[r2SCAN+rVV10] clean (-111) facet of m-ZrO2, reaction Zr(HCOO)* + HCOOH(g) → Zr(HCOO)2* + H* (on O) at a top Zr atom (originally bonded to 6 O), 1.33 nm² surface cell (remark: not checked against measurements; a state may be metastable): reaction energy of the ligand's uptake = -2.01 eV
[RPBE//r2SCAN+rVV10] α-AlF3(01-12) (CN = 5 site), reaction Al* + F* + H2(g) → AlH* + HF(g) at a top Al atom (originally bonded to 5 F), 1.92 nm² surface cell (remark: not checked against measurements; a state may be metastable): reaction energy of the ligand's uptake = 1.84 eV
[HSE06-D3(BJ)//r2SCAN+rVV10] GaN(0001), with three F for every four top Ga atoms, reaction Ga* + F* + Hhfac(g) → Ga(hfac)* + HF(g) at a top Ga atom (originally bonded to 3 N and 3 F), 1.40 nm² surface cell (remark: not checked against measurements; the polar slab has an unscreened field): reaction energy of the ligand's uptake = -1.31 eV
[RPBE//r2SCAN+rVV10] fluorinated α-Al2O3 (0001) surface with an F coverage of 15.3 nm⁻², reaction Al(NMe2)* + F* + Ga(NMe2)3(g) → Al(NMe2)2* + GaF(NMe2)2(g) at a top Al atom (originally bonded to 3 O and 3 F), 1.37 nm² surface cell (remark: not checked against measurements; a state may be metastable): reaction energy of the ligand's uptake = 1.04 eV
[r2SCAN+rVV10] InF3 (01-12) surface, reaction In* + F* + Hhfac(g) → In(hfac)* + HF(g) at a top In atom (originally bonded to 6 F), 1.17 nm² surface cell (remark: not checked against measurements): reaction energy of the ligand's uptake = -0.40 eV
[ωB97M-V//r2SCAN+rVV10] SrF2 (111) surface, reaction Sr* + F* + Al(CH3)3(g) → Sr(CH3)* + AlF(CH3)2(g) at a top Sr atom (originally bonded to 7 F), 1.29 nm² surface cell (remark: not checked against measurements): reaction energy of the ligand's uptake = 1.02 eV
[r2SCAN+rVV10] chlorinated monoclinic HfO2(-111), with 9.2 Cl per nm², reaction Hf(NMe2)2* + Cl* + HNMe2(g) → Hf(NMe2)3* + HCl(g) at a top Hf atom (originally bonded to 4 O and 3 Cl), 1.31 nm² cell (remark: not checked against measurements; includes the strain of a crowded layer; may include a rearrangement of the surface): reaction energy of the ligand's uptake = 1.40 eV
[ωB97M-V//r2SCAN+rVV10] β-ZrF4(-111), reaction Zr* + PMe3(g) → Zr(PMe3)* at a top Zr atom (originally bonded to 6 F), 1.80 nm² cell (remark: not checked against measurements; a state may be metastable): reaction energy of the ligand's uptake = -1.15 eV
[RPBE//r2SCAN+rVV10] F-terminated wurtzite ZnO(10-10) with 11.9 F/nm², reaction Zn* + TMEDA(g) → Zn(TMEDA)* (TMEDA = tetramethylethylenediamine) at a top Zn atom (originally bonded to 4 F and 1 O), 1.34 nm² surface cell (remark: not checked against measurements; a state may be metastable; the surface is metastable, as it has a lower form): reaction energy of the ligand's uptake = 0.12 eV
[rev-vdW-DF2//r2SCAN+rVV10] amorphous SiO2 containing 1.4 free OH per nm², reaction Si* + iPrOH(g) → Si(OiPr)* + H* (on O) at a top Si atom (originally bonded to 4 O), 1.45 nm² surface cell (remark: not checked against measurements; one patch of a glass that a learned potential made; the site is in a strained three-membered ring; the surface is metastable, as it has a lower form): reaction energy of the ligand's uptake = -1.76 eV
[rev-vdW-DF2//r2SCAN+rVV10] HfF4 (100) surface, reaction Hf(NMe2)3* + F* + HNMe2(g) → Hf(NMe2)4* + HF(g) at a top Hf atom (originally bonded to 6 F), 1.52 nm² surface cell (remark: not checked against measurements; a state may be metastable): reaction energy of the ligand's uptake = 0.61 eV
[ωB97M-V//r2SCAN+rVV10] NiCl2 (10-14) surface, reaction Ni* + Cl* + CH3SH(g) → Ni(SCH3)* + HCl(g) at a top Ni atom (originally bonded to 5 Cl), 1.44 nm² surface cell (remark: not checked against measurements): reaction energy of the ligand's uptake = 0.16 eV